With HISS, we obtain for In2Zr6N in Fm-3m, cubic (on the lattice of Ti6In2N) a D(E) averaged from about 0.2 eV below to about 0.2 eV above EF of 0.856 states/eV per atom.